{"formula": "orthorhombic BaPt₂Au₃", "sg": "Cmmm", "xc": "optPBE-vdW", "N(E) within ~0.4 eV of E_F [states/eV per atom]": 0.353, "Γ-point frequency of the computational cell's topmost phonon branch [cm-1]": 172.0}
{"formula": "LuTaO4", "sg": "I41/a", "xc": "DFT (r2SCAN)", "formation energy from the elements [eV/atom]": -3.54}